Simulation summary

Q: What does RPBE give for a (10-10) film of Al (about 7 Å thick, with Ru for the outermost Al) (remark: doubtful)?
A: The N(E) within ~0.2 eV of E_F is 0.820 states/eV per atom.

Task: estimate the DFT (r2SCAN) result for a neutral H interstitial in Hf3ZrO8 (space group I-42m) (24-atom cell) (remark: doubtful).
Answer: total magnetization of the cell 0.309 μB and highest spin magnetic moment among all atomic sites 0.030 μB

Q: What does DFT (PBE) give for the (010) surface of Sc2TiSiO7 (space group Cm) (8.7 Å film)?
A: The conduction band minimum below the vacuum level is 2.46 eV.

Task: estimate the DFT (PBEsol) result for the (111) surface of Ta (space group Im-3m) (8.5 Å film).
Answer: mean nearest-neighbor separation 2.692 Å, slab thickness d between the centres of the outermost atoms 6.972 Å and shortest interatomic distance 2.612 Å

Q: What does DFT-LDA give for an isolated sheet of tetragonal PbSnO2 (space group P4/nmm, tetragonal) (3 layers thick) (remark: doubtful)?
A: The conduction band minimum below the vacuum level is 2.78 eV.

Q: What does DFT (r2SCAN) give for alpha-Ge?
A: The lattice parameter along the a axis is 5.675 Å.
Measurements on it find a = 5.658 Å (diamond, table headed low temperature).

Task: estimate the non-SCC DFTB (tight binding) result for a (110) slab of stishovite (SiO2) (space group P4_2/mnm, tetragonal) (5.9-Å-thick slab).
Answer: surface formation energy 0.62 J/m^2
Measurements on SiO2 (amorphous) find a mean surface energy of 0.259 J/m² (296 K, heat of solution).

Task: estimate the r²SCAN+D3(BJ) result for a sheet of BiSbTe3 (space group R-3m) (1 layer).
Answer: theoretical energy gap 1.08 eV

Task: estimate the DFT (PBEsol) result for Ca2SnGe2 (space group P4/mbm).
Answer: N(E) within ~0.4 eV of E_F 0.404 states/eV per atom

Task: estimate the PBE+D3(BJ) result for a sheet of In4Te2SeS (space group Cm) (1 layer).
Answer: ΔH_f -0.31 eV per atom

Task: estimate the PBE0@PBE result for a (010)-oriented orthorhombic Ge5Si surface (space group Imm2, orthorhombic) (H-passivated thin film, t = 6.1 Å).
Answer: conduction band minimum below the vacuum level 2.64 eV

Task: estimate the PBE+D3(BJ) result for the (001) surface of TeO2 (space group P43212) (5.6 Å film).
Answer: conduction band minimum below the vacuum level 5.24 eV